First-principles data

Within DFT-r2SCAN, S solute at the (10-13)[1-210] symmetrical tilt grain boundary in hcp Ru (most stable solute configuration, Γ = 1/0.67 atoms/nm²) is found to have a distance from the S solute to the nearest Ru atom of 2.35 Å, a QTAIM charge of the S solute of -0.59 e and a Voronoi cell volume of the S solute of 14.0 Å^3.